[r2SCAN+rVV10] CoPtSb6 [C2/m]: closest Co–Sb contact distance = 2.53 angstrom, closest Pt–Sb contact distance = 2.65 angstrom